First-principles data

compound & symmetry & system & functional & remark & result \\
\hline
a-HfO2 with a surface OH coverage of 6.7 per nm² & - & reaction O-H* + HfCp(NMe2)3 → O-Hf(C5H5)(NMe2)2* + HNMe2 (HfCp(NMe2)3 = (cyclopentadienyl)tris(dimethylamido)hafnium) at a full inhibitor layer of iodoethane (bound by EtI → C2H5* + I*; 1.7 per nm²), surface cell area 1.19 nm² & rev-vdW-DF2//r2SCAN+rVV10 & not checked against measurements; from a constrained structure, not a true saddle; one patch of a glass that a learned potential made & ΔE_TS (vs. separated reactants) -0.09 eV; activation energy from the adsorbed state 0.84 eV; change in transition-state energy due to the inhibitor (inhibited − uninhibited, most favorable site on each) 1.31 eV \\
Si & - & Zr interstitial (Zr_i), charge 0, spin 1, about C3v symmetry, nucleus: Si with 4 Si at 2.31 to 2.47 Å and 1 Zr at 2.53 Å, 2.53 Å from the atom with the most spin, mean of 3 alike & HSE & the ground state is unsure; not fully relaxed & ∫(ρ↑ − ρ↓) dV over the atom's Voronoi cell 0.052 electrons; atomic s spin population ρ_s (PAW sphere) 0.001 electrons; spin-up minus spin-down p occupation in the atom's PAW sphere -0.005 electrons; d contribution to the site's PAW-sphere spin magnetisation 0.013 electrons \\
the gas-phase ion-pair formation e⁻ + Ir(iPr-amd)(CO) → Ir(CO)⁻ + iPr-amd⁺ (rearranged) + e⁻ & - & iPr-amd: N,N'-diisopropylacetamidinato & ωB97M-V//ωB97X-D3(BJ) & not checked against measurements & thermochemical onset at 0 K 8.22 eV \\
interstitial H near the a-Hf0.5Zr0.5O2/a-SiO2 interface & - & 1.3 Å deep in the amorphous SiO2 measured from interface #1, number of bonds: 1 to O for charge +1 e, 1 to Si for charge -1 e & HISS & one site in one model; the H stays a proton, with its electrons on the stack's own atoms; its depth differs with its charge; the same calculation in HSE06 missed its lab check & effective U for charge state 0 -2.93 eV \\
the gas-phase reaction B(nPr)Cl2 → BHCl2 + propene & - & - & transition-state theory on PBE0-D3(BJ) & not checked against measurements & lg(k∞/s⁻¹) at T = 200 °C -4.2; lg(k∞/s⁻¹) at T = 300 °C -1.2; lg(k∞/s⁻¹) at T = 400 °C 1.0 \\
bare Al(111) & - & Cl atom (bonded to Ti; one of 2 alike) of intact adsorbed TiCl4, coverage 0.91 per nm² & RPBE ΔSCF on r2SCAN+rVV10 geometries & not checked against measurements & Cl 2p3/2 binding energy shift relative to Cl bonded to Ti in gas-phase TiCl4 (work function of the adsorbate-free surface added) -3.92 eV \\
aqueous cleavage of the Si-N bond of Si(NH2)2-NH in the ring Si(NH2)2NH(SiH2NH)2 (a cluster model of silicon nitride) by HF with H3O⁺ & - & with 3 extra water molecules treated explicitly, 1 mol L⁻¹ preassembled etchant, via an associative pathway & PBE0-D3(BJ)/SMD//B3LYP-D4 & this method missed its lab check & Gibbs free energy change for forming the third intermediate (adduct) from the isolated reactants at 25 °C -77.1 kJ mol⁻¹; G(TS4) − G(separated reactants) at 25 °C (TS4 involving 2 H transfers) -62.0 kJ mol⁻¹; Gibbs free energy of the fourth intermediate (adduct) relative to the separated reactants at 25 °C -121.0 kJ mol⁻¹; Gibbs energy at 25 °C of the fifth transition state, in which the silicon–nitrogen bond breaks, measured from the separate reactants -95.6 kJ mol⁻¹; Gibbs free energy change from the separated reactants to the product complex at 25 °C -162.3 kJ mol⁻¹ \\
unsupported 3-cation-layer ZrO2 (110) slab cleaved from the centrosymmetric orthorhombic Pbcn phase & - & indices based on a 5.0 × 5.6 × 5.2 Å unit cell, bare surfaces & one-shot HSE06 on r2SCAN+rVV10 orbitals and geometries & this method missed its lab check; the Pbcn crystal isn't quite a minimum; it may have no barrier to the lower form; only metastable; the k-mesh can miss a band edge & ionisation potential from the bulk valence band maximum averaged over the two faces 7.42 eV \\
single Au adatom on the Au(100) surface & - & - & r2SCAN+rVV10 & - & nearest Au neighbor distance at the minimum-energy binding site 2.70 Å; vertical adatom height in the most favourable adsorption site, referenced to the clean surface's outermost atom 1.55 Å; atoms-in-molecules (AIM) charge at the lowest-energy site -0.08 e; absolute value of the Hirshfeld-projected spin moment on the adatom, most stable site 0.00 μB \\
SiH(NMe2)3 adsorbed on α-cristobalite SiO2(101) with 4.9 single silanols per nm² & - & coverage 0.61 × 10¹⁴ cm⁻², molecular state & r2SCAN+rVV10 & - & q_ads (Bader, net) 0.11 e; adsorption-induced vacuum level shift -0.54 eV \\
AlN (wurtzite), Ca content 4.17% and Hf content 4.17% of cation sites & - & zero external stress, single Al44Ca2Hf2N48 SQS cell, concerted ferroelectric switching via layered hexagonal geometry & r²SCAN & the same calculation in r2SCAN+rVV10 missed its lab check; real films switch at far lower fields & forward intrinsic coercive field (maximum-slope estimate from the switching path) 27.7 MV/cm; intrinsic coercive field from max. dE/dP along the path, backward switching 27.5 MV/cm \\
4H-SiC & - & O–H defect pair (O_i–H_i), 4H polytype, charge +1, on the C site with 4 Si at 1.88 to 1.90 Å, atom: O with 1 C at 1.42 Å and 2 Si at 1.75 Å, part of the defect & r2SCAN ΔSCF & such values missed their lab check & O 1s BE shift referenced to the oxygen-on-carbon defect with charge +2 -0.17 eV; initial-state contribution to the O 1s core-level shift relative to substitutional O on the C site in charge state +2 -1.08 eV; core-hole screening contribution to the O 1s binding-energy shift with respect to substitutional O_C with charge +2 0.91 eV \\
gas-phase dissociative electron attachment e⁻ + GeMe3(CH2Ph) → GeMe3 + CH2Ph⁻ & - & - & ωB97M-V//ωB97X-D3(BJ) & not checked against measurements & thermochemical onset at 0 K 2.12 eV \\
second transition state in the aqueous cleavage of the Si-O bond of Si(OSiH3)2F-OSiH3 (a cluster model of SiO2) by HF with acetic acid & - & 3 further explicit waters, etchant at 1 mol/L, its parts already together, associative path; at this point: H transfer & B3LYP-D4/C-PCM & - & Si–O distance to the leaving group 1.844 Å; absolute value of the imaginary frequency 525 1/cm \\
Si0.5Ge0.5(100)-(2×1):H (one H per dimer atom) & - & etch step (*Si)Si(OH)3 + H2O(g) + H2O(g) → *SiH + H2O(g) + Si(OH)4(g) (H2O breaking the last Si-Si back bond, with a second H2O as the proton's relay; once the site has reacted with 2 H2O), Si center with initial d(Si–O) = 1.63, 1.64, 1.65 Å and d(Si–Si) = 2.36 Å, breaking the 2.36 Å bond, cell area 1.22 nm² & r2SCAN+rVV10 & may include the relief of strain in an etched pit; one random arrangement of the alloy & ZPE correction to the reaction energy (separated reactants → separated products) -0.01 eV \\
B-Ta2O5 & No. 15 & Be replacing Ta (Be_Ta) & r²SCAN & - & number of unpaired spins in charge state +3 0.0; number of unpaired spins in charge state +2 1; number of unpaired spins in charge state +1 0.0; number of unpaired spins in charge state 0 1; number of unpaired spins in charge state -1 0.0; number of unpaired spins in charge state -3 0.0 \\
β-Si3N4(0001) surface terminated with 6.0 NH2 and 6.0 NH per nm² & - & band of the symmetric N-H stretch of weakly hydrogen-bonded NH2 bonded to Si (3 modes per cell) at the reacting site before the step N-H* + Hf(OMe)4 → N-Hf(OMe)3* + MeOH, 1.5 nm² surface cell & GGA-PBEsol & not checked against measurements; rough, from few k-points & IR intensity per cell summed over both in-plane directions 710 km/mol \\
amorphous In-Ga-Zn-O (In:Ga:Zn = 1:3:6) & - & O atom (of a hydroxyl; neighbours Ga at 2.01 Å (which has 4 O), Zn at 2.07 Å (4 O), In at 2.27 Å (5 O); H at 1.013 Å; 1.01 Å from the defect) at interstitial H (charge +1; as a hydroxyl; nearest metals Ga at 2.4 Å, In at 2.6 Å, In at 2.6 Å, Zn at 2.7 Å and Zn at 2.9 Å) & HSE06 ΔSCF on r2SCAN geometries & a learned potential made the glass; without the cell's charged background, about 0.2 eV higher per unit of positive charge & O 1s core-level binding energy shift relative to the O average in the defect-free film 1.55 eV \\
the gas-phase reaction V(NtBu)(OiPr)3 → V(NtBu)(OiPr)2 + OiPr & - & - & ωB97M-V//PBE0-D3(BJ) & not checked against measurements & bond dissociation enthalpy, ΔH_298 338.8 kJ mol⁻¹; reaction Gibbs free energy at 298 K and 1 bar 275 kJ mol⁻¹; reaction Gibbs free energy at 500 K and 1 bar 230 kJ mol⁻¹; reaction Gibbs free energy at 700 K and 1 bar 185 kJ mol⁻¹ \\
CHCHC(O)CCHC* dissociation to CCHC(O)CCHC* + H* at the (110) surface of molybdenum & - & - & harmonic transition-state theory on optB88-vdW//rev-vdW-DF2 & the same calculation in rev-vdW-DF2 missed its lab check on barriers & log10 of the forward rate coefficient in s⁻¹ at 200 °C 4.5; log10 of the forward rate coefficient in s⁻¹ at 300 °C 6.1; log10 of the forward rate coefficient in s⁻¹ at 400 °C 7.1; log10 of the reverse rate constant in s⁻¹ at 300 °C, per site at unit coverages 3.5 \\
splitting of chemisorbed SiCl2CH3 into adsorbed SiClCH3 and a chlorine adatom on Si-terminated TaSi2(10-12) & - & - & RPBE//rev-vdW-DF2 & - & forward activation barrier from the adsorbed reactant 0.33 eV \\
the aqueous cleavage of the B-O bond of [B(OH)F2-OSiH3]⁻ (a cluster model of borosilicate glass) by HF & - & 3 further explicit waters, etchant at 1 mol/L, dissociative path & B3LYP-D4/C-PCM & this method missed its lab check; rough, as its top isn't a saddle & free energy rise between the two structures that determine the ωB97M-V barrier (25 °C) 69.6 kJ mol⁻¹ \\
TaI + O⁻ channel of DEA to gaseous TaOI & - & - & PBE0-D3(BJ)//ωB97X-D3(BJ) & not checked against measurements; a ground state's spin is unsure & thermochemical onset at 0 K 6.75 eV \\
low-density amorphous InGaZnO4 (4.75 g/cm³) & - & Zn atom (neighbours O at 1.91, 1.94 and 2.21 Å; H at 1.55 Å; nearest metal Zn at 2.77 Å; 1.55 Å from the defect) at an O vacancy holding one H (charge -1; as H on metal; the missing O was bonded to 2 In and 1 Zn; nearest metals In at 2.1 Å, In at 2.1 Å, Zn at 2.2 Å, Zn at 2.7 Å and Zn at 3.6 Å) & LAK ΔSCF on r2SCAN geometries & not checked against measurements; a learned potential made the glass; metals trap two of the electrons, and in HSE06 such forms are almost never as stable as charge +1; without the cell's charged background, about 0.2 eV higher per unit of positive charge & Zn 2p core-level binding energy shift relative to the Zn average in the defect-free film -0.32 eV \\
elementary reaction TiBr4* → TiBr3* + Br* on the Si-terminated (111) surface of C54-phase TiSi2 at a preadsorbed Cl coverage of 10.3 nm⁻² & - & supercell area of 1.36 nm² & rev-vdW-DF2 & this method missed its lab check on clean surfaces' barriers; the layer has a lower arrangement that the search missed; the saddle has no imaginary mode on a rigid slab; the surface itself rearranges; counts from the reactant's rearranged layer; the top may be too high, as its layer is in a higher form than the reactant's; may include a further rebuilding of the surface & saddle-point energy with respect to the gaseous reactant 0.58 eV \\
first transition state in the aqueous cleavage of the Si-O bond of Si(OSiH3)2(CH3)-OSiH3 (a cluster model of a low-k organosilicate) by water (helped by ethylenediamine) & - & 3 further explicit waters, etchant at 1 mol/L, associative path; at this point: Si-O forms and H transfer & ωB97M-V/SMD//B3LYP-D4 & - & Wiberg bond order (WBO) of the silicon–oxygen bond to the leaving group 0.65; IAO-derived charge of the silicon center 1.76 e; IAO-derived partial atomic charge on the O being displaced -0.99 e; Wiberg index for the partially formed Si-O bond 0.42 \\
transition state of the gas-phase protolysis Ir(MeCp)(cod) + HCl → Ir(cod)Cl + MeCpH & - & singlet path; MeCpH: 1-methylcyclopentadiene, cod: 1,5-cyclooctadiene & ωB97X-D3(BJ) & - & forming H–C bond length 1.18 Å; H–C Mayer bond order (forming bond) 0.71 \\
ligand redistribution B(CH3)3(g) + SiH2Cl2(g) → BCl(CH3)2(g) + SiH2ClCH3(g) & - & - & ωB97M-V//ωB97X-D3(BJ) & not checked against measurements & enthalpy change of the reaction at 298 K -9.9 kJ mol⁻¹; ΔG_rxn (100 °C, 1 bar) -15.0 kJ mol⁻¹; ΔG_rxn (200 °C, 1 bar) -16.7 kJ mol⁻¹; ΔG_rxn (300 °C, 1 bar) -18.6 kJ mol⁻¹; ΔG_rxn (400 °C, 1 bar) -20.6 kJ mol⁻¹ \\
the gas-phase silylation NbI5 + SiH4 → Nb(SiH3)I4 + HI & - & - & ωB97M-V//ωB97X-D3(BJ) & not checked against measurements & enthalpy change of the reaction at 298 K 67.1 kJ mol⁻¹; ΔG_rxn (100 °C, 1 bar) 61.0 kJ mol⁻¹; ΔG_rxn (200 °C, 1 bar) 59.0 kJ mol⁻¹; ΔG_rxn (300 °C, 1 bar) 56.9 kJ mol⁻¹; ΔG_rxn (400 °C, 1 bar) 54.5 kJ mol⁻¹ \\
polar dissociation of an isolated CoOI molecule to CoI⁺ and O⁻ by electron impact & - & - & B2GP-PLYP-D3(BJ)//ωB97X-D3(BJ) & not checked against measurements & thermochemical onset at 0 K 11.29 eV \\
interstitial H near the SiO2/Si0.75Ge0.25(001) interface, with Si0.75Ge0.25 strained to match Si & - & 0.9 Å from interface 2 inside Si0.75Ge0.25, charge-dependent bonding: 2 Si at +1, 1 Si at -1 & HSE & one site in one model; a metastable level; this method missed its lab check; includes rebonding & configuration-coordinate difference ΔQ between the 0 and -1 charge states 6.8 amu^½ Å \\
As-doped Si3Ge (P-4m2, 2.08% of Si sites substituted, 7.5×10²⁰ cm⁻³) & - & ordered alloy, periodic array of neutral dopants, site beside 2 Si and 2 Ge, at the undoped r2SCAN lattice, site symmetry mm2, no spin-orbit coupling & LAK on r2SCAN geometries & the same calculation in HSE06 missed its lab check; another form is close in energy, and other methods may prefer it; the sampled k-points may miss some valleys & Fermi level position with respect to the valence band edge (E_F − E_v) 1.268 eV; optical m* for n-type carriers 0.466 m0; unscreened plasma frequency 1.49 eV \\